Calculated properties

## Mo6W (C2/m), ε_biax = +1.6% in the (001) plane, all other strains zero
r²SCAN results
density of states N(E) averaged over approximately EF ± 0.2 eV: 0.588 states/eV per atom
strain energy per atom: 14.88 meV per atom
average of the two in-plane principal stresses (tension taken as positive): 9.440 GPa

## ZnRu6Fe (P4/mmm)
r²SCAN results
density of states N(E) averaged over approximately EF ± 0.2 eV: 1.164 states/eV per atom